First-principles data

1. La$_2$O$_3$ (R$\bar{3}$c, No. 167): SCAN+rVV10 (remark: doubtful: it includes the strain energy of another functional's geometry) ΔE (vs. P$\bar{3}$m1 phase) 58.88 meV per atom
2. ScAgTe$_2$ (R3m, No. 160): TPSSh (remark: doubtful: it includes the strain energy of another functional's geometry) ΔE (vs. P$\bar{3}$m1 phase) 4.66 meV per atom
3. Hf$_2$N (I4$_1$/amd, No. 141): DFT (r2SCAN) ΔE (vs. P$\bar{3}$m1 phase) 42.53 meV per atom